DFT results

Calculations on monoclinic IrPtCo2Si4 in Pm (1 + 1 superlattice) with GGA-PBE yield an avg. distance from Pt to its 10 NNs of 2.646 Å and an avg. distance from Ir to its 10 NNs of 2.626 Å.
Calculations on Pt4GeSi3 in Pm with GGA-PBEsol yield an avg. distance from Pt to its 10 NNs of 2.681 Å.